Crystal	System	Theory	Remark	Result
Ir impurity at the Ni site of the NiSi(001)/Si(001) heterointerface	1.12×10¹⁴ per cm²	HSE	the contact is strongly strained; an idealized interface; the same calculation in r2SCAN failed its lab check	E_seg (relative to bulk NiSi) -0.07 eV
interfacial nitrogen impurity on silicon lattice sites, MoSi2(110) on Si(001)	1.12×10¹⁴ per cm²	r²SCAN	another sort of site lies lower; an idealized interface; this method failed its lab check	energy of segregation from the silicon interior to the interface -1.87 eV; E_seg (relative to bulk MoSi2) -3.54 eV; partitioning energy (bulk MoSi2 minus bulk Si) 1.68 eV; dopant-induced shift of the electron Schottky barrier -0.01 eV
interfacial sulfur impurity on silicon lattice sites, TiSi(111) on Si(001)	0.56×10¹⁴ per cm²	r²SCAN	an idealized interface; this method failed its lab check	energy of segregation from the silicon interior to the interface -2.53 eV; E_seg (relative to bulk TiSi) -1.14 eV; dopant-induced shift of the electron Schottky barrier -0.02 eV
Sn substituting for Ge or Si at the Ti5Si3(0001)/Si0.5Ge0.5(111) interface	1.88×10¹⁴ per cm²	HSE	another sort of site lies lower; the contact is strongly strained; an idealized interface; the same calculation in r2SCAN failed its lab check	E_seg (relative to bulk Si0.5Ge0.5) -0.67 eV; E_seg (relative to bulk Ti5Si3) -0.86 eV; impurity energy difference (Ti5Si3 bulk minus Si0.5Ge0.5 bulk) 0.20 eV